Simulation summary

HSE06 on r2SCAN geometries gives an In atom (bonded to 5 O at 2.09 to 2.24 Å) in amorphous InGaZnO4 (defect-free, quenched sample 7) (remark: such values missed their lab check, which had only other elements; a learned potential made the glass) a C_Q (e²qQ/h) of ¹¹⁵In of -165 MHz. optB88-vdW//rev-vdW-DF2 gives CH3CH(CH2)NC(CH3)NCH(CH3)CH3 on Al/Ni-terminated NiAl(110) (remark: the same calculation in rev-vdW-DF2 missed its lab check) a formation energy E_f with respect to gaseous CH4, NH3 and H2 of 5.90 eV. DFT (r2SCAN) predicts that Sn on Si's site in α-quartz SiO2 [P3221] (net spin 0 μB at charge 0 and 1 μB at charge -1) (remark: the same atoms are lower as another defect; such values missed their lab check) has an E(q = 0, Req of q = -1) − E(q = 0, Req of q = 0) of 1.98 eV and an E(q = -1, Req of q = 0) − E(q = -1, Req of q = -1) of 1.45 eV. rev-vdW-DF2 on r2SCAN+rVV10 geometries gives one H2O molecule in amorphous SiO_x (x = 1.5) in a supercell of composition Si44O66 (at one cell's bottleneck, in a ring of 8 Si and 6 O atoms, centred 2.11 Å from the nearest atom of the undisturbed glass, closest contact H to O 1.64 Å) (remark: not checked against measurements; the glass is a bond-switching model) an energy barrier for permeation from the gas phase to the highest saddle point on the most favourable path through the glass of 0.60 eV and a diffusion activation energy ED (maximum along the most favourable pathway through the glass, measured from the most stable site) of 1.19 eV.